compound	system	method	remark	result
bare W(110)	reaction Mo(cht)(CO)3 → Mo(cht)(CO)2* + CO* (Mo(cht)(CO)3 = tricarbonyl(cycloheptatriene)molybdenum) at a full inhibitor layer of acetylacetone (enol) (bound by Hacac → C5H7O2* + ½ H2; 2.7 per nm²), 1.48 nm² cell, gas at 10 Pa	transition-state theory on optB88-vdW//r2SCAN+rVV10	not checked against measurements; from a constrained structure, not a true saddle; other bonds change too; the top may be a constrained point on the way into the layer; with estimated vibrations	log10 of the site-normalised net rate (s⁻¹) at 150 °C, parallel reactions not considered -20.3; log10 of the site-normalised net rate (s⁻¹) at 250 °C, parallel reactions not considered -17.3; log10 of the site-normalised net rate (s⁻¹) at 350 °C, parallel reactions not considered -15.2
amorphous Si₃N₄ surface with 4.3 NH₂ nm⁻² and 4.3 NH nm⁻²	reaction N-H* + SiH3Cl → N-SiH2Cl* + H2, 1.16 nm² cell, gas at 10 Pa	transition-state theory on optB88-vdW//r2SCAN+rVV10	r2SCAN+rVV10 missed its lab check on sticking probabilities; its edge-sharing tetrahedra may be unusually reactive; one patch of a glass that a learned potential made; other bonds change too; the slab has a lower form; with estimated vibrations	log10 of the site-normalised net rate (s⁻¹) at 150 °C, parallel reactions not considered -8.1; log10 of the site-normalised net rate (s⁻¹) at 250 °C, parallel reactions not considered -6.5; log10 of the site-normalised net rate (s⁻¹) at 350 °C, parallel reactions not considered -5.4; log10 of the site-normalised net rate (s⁻¹) at 450 °C, parallel reactions not considered -4.6
methylated amorphous SiO2 (a model of SiOCH), with 2.8 Si-CH3 and 1.4 OH per nm²	reaction O-H* + Ta(NtBu)(NMe2)3 → O-Ta(NtBu)(NMe2)2* + HNMe2 (Ta(NtBu)(NMe2)3 = (tert-butylimido)tris(dimethylamido)tantalum), 1.45 nm² cell, gas at 10 Pa	transition-state theory on r2SCAN+rVV10	this method missed its lab check on sticking probabilities; an upper limit; no saddle was found; one patch of a glass that a learned potential made; the slab may have a lower form	log10 of the site-normalised net rate (s⁻¹) at 150 °C, parallel reactions not considered 4.1; log10 of the site-normalised net rate (s⁻¹) at 250 °C, parallel reactions not considered 4.1; log10 of the site-normalised net rate (s⁻¹) at 350 °C, parallel reactions not considered 4.0; log10 of the site-normalised net rate (s⁻¹) at 450 °C, parallel reactions not considered 4.0
amorphous HfO2 with 6.7 OH per nm²	reaction O-H* + Ru(EtCp)2 → O-Ru(EtCp)* + EtCpH (Ru(EtCp)2 = bis(ethylcyclopentadienyl)ruthenium) at a full inhibitor layer of 3-hexyne (bound by hexyne + H* → C6H11*; 2.5 per nm²), 1.19 nm² cell, gas at 10 Pa	transition-state theory on ωB97M-V//r2SCAN+rVV10	not checked against measurements; from a constrained structure, not a true saddle; one patch of a glass that a learned potential made; with estimated vibrations	log10 of the site-normalised net rate (s⁻¹) at 150 °C, parallel reactions not considered -25.6; log10 of the site-normalised net rate (s⁻¹) at 250 °C, parallel reactions not considered -21.1; log10 of the site-normalised net rate (s⁻¹) at 350 °C, parallel reactions not considered -18.0
clean Ru(0001)	reaction [C5H14NSi]* + Ru(EtCp)2 → EtCp* + [C5H14NSi]Ru(EtCp)* (Ru(EtCp)2 = bis(ethylcyclopentadienyl)ruthenium) at a full inhibitor layer of (dimethylamino)trimethylsilane (bound by SiMe3(NMe2) → SiC5H14N* + ½ H2; 1.9 per nm²), 1.57 nm² cell, gas at 10 Pa	transition-state theory on r2SCAN+rVV10	not checked against measurements; from a constrained structure, not a true saddle; the final products' energy is unknown; with estimated vibrations	log10 of the site-normalised net rate (s⁻¹) at 150 °C, parallel reactions not considered -52.3; log10 of the site-normalised net rate (s⁻¹) at 250 °C, parallel reactions not considered -42.7; log10 of the site-normalised net rate (s⁻¹) at 350 °C, parallel reactions not considered -36.0
clean Cu(111)	reaction RuO4 → RuO3* + O* at a full inhibitor layer of (dimethylamino)dimethyl(octyl)silane (bound by SiMe2(nOct)(NMe2) → SiC12H28N* + ½ H2; 1.3 per nm²), 1.48 nm² cell, gas at 10 Pa	transition-state theory on r2SCAN+rVV10	not checked against measurements; the product can fall back, so it assumes a further step that takes 1 s; with estimated vibrations	log10 of the site-normalised net rate (s⁻¹) at 150 °C, parallel reactions not considered -9.1; log10 of the site-normalised net rate (s⁻¹) at 250 °C, parallel reactions not considered -7.3; log10 of the site-normalised net rate (s⁻¹) at 350 °C, parallel reactions not considered -6.0
Si₀.₅Ge₀.₅(100)-(2×1):H (1 H per dimer atom)	reaction Si-H* + SiH3Me → Si-SiH2Me* + H2 (SiH3Me = methylsilane), 1.22 nm² cell, gas at 10 Pa	transition-state theory on r2SCAN+rVV10	this method missed its lab check on sticking probabilities; one random arrangement of the alloy; other bonds change too; with estimated vibrations	log10 of the site-normalised net rate (s⁻¹) at 150 °C, parallel reactions not considered -22.9; log10 of the site-normalised net rate (s⁻¹) at 250 °C, parallel reactions not considered -18.3; log10 of the site-normalised net rate (s⁻¹) at 350 °C, parallel reactions not considered -15.1; log10 of the site-normalised net rate (s⁻¹) at 450 °C, parallel reactions not considered -12.8
Co native oxide surface model: wurtzite CoO(0001), 5.7 OH/nm², all bridging	reaction HfCl4 → HfCl3* + Cl*, 1.40 nm² cell, gas at 10 Pa	transition-state theory on rev-vdW-DF2//r2SCAN+rVV10	this method missed its lab check on sticking probabilities; includes a rearrangement of the surface; this method nearly closes the oxide's gap	log10 of the site-normalised net rate (s⁻¹) at 150 °C, parallel reactions not considered 4.1; log10 of the site-normalised net rate (s⁻¹) at 250 °C, parallel reactions not considered 3.8; log10 of the site-normalised net rate (s⁻¹) at 350 °C, parallel reactions not considered 3.5; log10 of the site-normalised net rate (s⁻¹) at 450 °C, parallel reactions not considered 3.1
bare TiN(100)	reaction Ru(tmm)(CO)3 → Ru(tmm)(CO)2* + CO* (Ru(tmm)(CO)3 = tricarbonyl(trimethylenemethane)ruthenium) at a full inhibitor layer of 1,2,4-triazole (bound by triazole → C2H2N3* + ½ H2; 5.6 per nm²), 1.78 nm² cell, gas at 10 Pa	transition-state theory on optB88-vdW//r2SCAN+rVV10	not checked against measurements; from a constrained structure, not a true saddle; the final products' energy is unknown; with estimated vibrations	log10 of the site-normalised net rate (s⁻¹) at 150 °C, parallel reactions not considered -43.7; log10 of the site-normalised net rate (s⁻¹) at 250 °C, parallel reactions not considered -35.8; log10 of the site-normalised net rate (s⁻¹) at 350 °C, parallel reactions not considered -30.4
a-Al₂O₃ slab with 7.2 surface OH per nm²	reaction Mo(CO)6 → Mo(CO)5* + CO at a full inhibitor layer of butylamine (bound by BuNH2 + OH* → C4H10N* + H2O; 3.6 per nm²), less one molecule per cell,, 1.11 nm² cell, gas at 10 Pa	transition-state theory on r2SCAN+rVV10	not checked against measurements; an unconfirmed saddle; one patch of a glass that a learned potential made; the separated products may be too high; the slab has a lower form; with estimated vibrations	log10 of the site-normalised net rate (s⁻¹) at 150 °C, parallel reactions not considered -6.3; log10 of the site-normalised net rate (s⁻¹) at 250 °C, parallel reactions not considered -5.1; log10 of the site-normalised net rate (s⁻¹) at 350 °C, parallel reactions not considered -4.2
amorphous MoO3 with 4.1 OH per nm² (a model of molybdenum's native oxide)	reaction O-[C6H11]* + HfCl4 → O-HfCl3* + [C6H11]Cl at a full inhibitor layer of 3-hexyne (bound by hexyne + H* → C6H11*; 2.7 per nm²), less one molecule per cell,, 1.46 nm² cell, gas at 10 Pa	transition-state theory on optB88-vdW//r2SCAN+rVV10	not checked against measurements; a structure isn't fully relaxed; from a constrained structure, not a true saddle; one patch of a glass that a learned potential made; with estimated vibrations	log10 of the site-normalised net rate (s⁻¹) at 150 °C, parallel reactions not considered -10.3; log10 of the site-normalised net rate (s⁻¹) at 250 °C, parallel reactions not considered -8.4; log10 of the site-normalised net rate (s⁻¹) at 350 °C, parallel reactions not considered -7.1
hydroxylated m-ZrO₂(1̄11) slab carrying 4.5 bridging OH per nm²	reaction [C4H9S]* + HfCl4 → Cl* + [C4H9S]HfCl3 at a full inhibitor layer of butanethiol (bound by BuSH + OH* → C4H9S* + H2O; 3.0 per nm²), 1.33 nm² cell, gas at 10 Pa	transition-state theory on optB88-vdW//r2SCAN+rVV10	not checked against measurements; no saddle was found; the adsorbed product is only the whole precursor, with a bridging ligand; the products lie above the transition state; with estimated vibrations	log10 of the site-normalised net rate (s⁻¹) at 150 °C, parallel reactions not considered -18.9; log10 of the site-normalised net rate (s⁻¹) at 250 °C, parallel reactions not considered -11.5; log10 of the site-normalised net rate (s⁻¹) at 350 °C, parallel reactions not considered -6.5
a-TiO₂ slab with 4.1 surface OH per nm²	reaction O-[C5H13O2Si]* + MoCl5 → O-MoCl4* + [C5H13O2Si]Cl* at a full inhibitor layer of trimethoxy(propyl)silane (bound by Si(nPr)(OMe)3 + H* → SiC5H13O2* + CH4O; 2.0 per nm²), less one molecule per cell,, 1.46 nm² cell, gas at 10 Pa	transition-state theory on HSE06-D3(BJ)//r2SCAN+rVV10	not checked against measurements; from a constrained structure, not a true saddle; one patch of a glass that a learned potential made; the product can fall back, so it assumes a further step that takes 1 s; the true top may be higher; with estimated vibrations	log10 of the site-normalised net rate (s⁻¹) at 250 °C, parallel reactions not considered -1.0; log10 of the site-normalised net rate (s⁻¹) at 400 °C, parallel reactions not considered -2.6; log10 of the site-normalised net rate (s⁻¹) at 550 °C, parallel reactions not considered -4.6
bare Mo(110)	reaction [C4H10O3P]* + Ru(tmm)(CO)3 → [C4H10O3P]Ru(tmm)(CO)2* + CO (Ru(tmm)(CO)3 = tricarbonyl(trimethylenemethane)ruthenium) at a full inhibitor layer of butylphosphonic acid (bound by BuPO3H2 → PC4H10O3* + ½ H2; 5.9 per nm²), 1.54 nm² cell, gas at 10 Pa	transition-state theory on r2SCAN+rVV10	not checked against measurements; from a constrained structure, not a true saddle; the final products' energy is unknown; with estimated vibrations	log10 of the site-normalised net rate (s⁻¹) at 150 °C, parallel reactions not considered -88.0; log10 of the site-normalised net rate (s⁻¹) at 250 °C, parallel reactions not considered -71.8; log10 of the site-normalised net rate (s⁻¹) at 350 °C, parallel reactions not considered -60.7
Cu₂O(100) with a bridging OH density of 5.6 nm⁻², as a model of the native oxide on Cu	reaction C5H7O2* + H2 → Hacac + H* at a full inhibitor layer of acetylacetone (enol) (bound by Hacac + OH* → C5H7O2* + H2O; 2.8 per nm²), 1.43 nm² cell, gas at 10 Pa	transition-state theory on r2SCAN+rVV10	this method missed its lab check on layers' densities and losses; a higher saddle may lie on the way	log10 of the site-normalised net rate (s⁻¹) at 150 °C, parallel reactions not considered -9.2; log10 of the site-normalised net rate (s⁻¹) at 250 °C, parallel reactions not considered -6.9; log10 of the site-normalised net rate (s⁻¹) at 350 °C, parallel reactions not considered -5.3; log10 of the site-normalised net rate (s⁻¹) at 450 °C, parallel reactions not considered -4.2
a-Ta₂O₅ slab with 4.7 surface OH per nm²	reaction O-H* + Hf(MeCp)2Me2 → O-Hf(MeCp)Me2* + MeCpH (Hf(MeCp)2Me2 = dimethylbis(methylcyclopentadienyl)hafnium), 1.27 nm² cell, gas at 10 Pa	transition-state theory on optB88-vdW//r2SCAN+rVV10	r2SCAN+rVV10 missed its lab check on sticking probabilities; one patch of a glass that a learned potential made; the slab has a lower form; with estimated vibrations	log10 of the site-normalised net rate (s⁻¹) at 150 °C, parallel reactions not considered -2.1; log10 of the site-normalised net rate (s⁻¹) at 250 °C, parallel reactions not considered 0.1; log10 of the site-normalised net rate (s⁻¹) at 350 °C, parallel reactions not considered -0.1; log10 of the site-normalised net rate (s⁻¹) at 450 °C, parallel reactions not considered -0.4
H-capped germanium (100)-(2×1) surface, one H on each atom of the dimers	reaction Ge-H* + SiMe3(NMe2) → Ge-NMe2* + SiHMe3 (SiMe3(NMe2) = (dimethylamino)trimethylsilane), 1.28 nm² cell, gas at 10 Pa	transition-state theory on ωB97M-V//r2SCAN+rVV10	r2SCAN+rVV10 missed its lab check on sticking probabilities; with estimated vibrations	log10 of the site-normalised net rate (s⁻¹) at 150 °C, parallel reactions not considered -17.7; log10 of the site-normalised net rate (s⁻¹) at 250 °C, parallel reactions not considered -14.6; log10 of the site-normalised net rate (s⁻¹) at 350 °C, parallel reactions not considered -12.6; log10 of the site-normalised net rate (s⁻¹) at 450 °C, parallel reactions not considered -11.1